PBEsol on r2SCAN+rVV10 geometries predicts that a free-standing (001) film of 6 cation layers cut from polar orthorhombic (Pca21) ZrO2 (polar axis c, 1×2 cell, with 2 × (OH⁻ added on the positive face and H⁺ added on the negative face), doped with 2 Ga for Zr and 1 O vacancy per 53 Å² cell, dopants in the outermost cation layer at the polarization's positive face) (remark: the same calculation in r2SCAN+rVV10 missed its lab check; includes a lasting rearrangement of the host; the doped film is only metastable with the dopants in the middle; includes a rearrangement of a face with the dopants in the middle) has a Ga segregation energy relative to the film centre, negative when favourable of -0.524 eV per Ga.